Computed values

Formula	Space group	Case	Method	Remark	Distance from the B atom to its nearest neighbour, Ga (charge 0) [Å]	Displacement of the B atom from the lattice site (charge 0) [Å]	Distance from the B atom to its nearest neighbour, Ga (charge -1) [Å]	Displacement of the B atom from the lattice site (charge -1) [Å]	Distance from the B atom to its nearest neighbour, Ga (charge -2) [Å]	Displacement of the B atom from the lattice site (charge -2) [Å]
ordered Ga0.125Al0.875N	Cm	boron incorporated on the nitrogen sublattice, ordered alloy, site 4b, coordination 3 Al + 1 Ga, mean host bond length 1.90 Å	HSE06 hybrid DFT	this charge state isn't settled	1.98	0.09	1.95	0.06	1.91	0.08